Computed values

Task: estimate the r²SCAN result for the (101̄) face of monoclinic C₃TaV₅ (No. 12).
Answer: work function 3.52 eV

Q: What does PBEsol give for the (411) face of tetragonal Ca₅PtSi₂ (No. 140)?
A: The work function is 2.84 eV.